crystal & symmetry & theory & surface energy [J/m²] \\
\hline
BaPb$_3$S$_4$(210) surface & Pm$\bar{3}$m & r2SCAN+rVV10 & 0.46 \\